{"compound": "monoclinic ZrO2", "space_group": "P21/c, #14", "system": "In substitutional on Zr, charge 0, spin 1/2, about C1 symmetry, nucleus: In with 6 O at 2.10 to 2.36 Å, part of the defect, 2.5 Å from the atom with the most spin", "method": "HSE06", "remark": "a lower, rearranged state exists", "¹¹⁵In nuclear quadrupole coupling constant [MHz]": 162, "asymmetry parameter η": 0.23, "net spin within the atom's Voronoi cell [electrons]": 0.001, "net s-electron spin within the atom's projector augmented-wave sphere [electrons]": -0.005, "site-projected net spin of p character (PAW sphere) [electrons]": -0.003, "d contribution to the site's PAW-sphere spin magnetisation [electrons]": 0.006}
{"compound": "gaseous SnCl3(OMe)", "system": "name: trichloro(methoxo)tin", "method": "CCSD(T)//ωB97X-D3(BJ)", "remark": "not checked against measurements", "IP_vert [eV]": 11.02, "adiabatic ionization energy [eV]": 10.15, "electron affinity (vertical) [eV]": 0.87, "adiabatic electron affinity [eV]": 2.14, "anion vertical detachment energy [eV]": 3.39}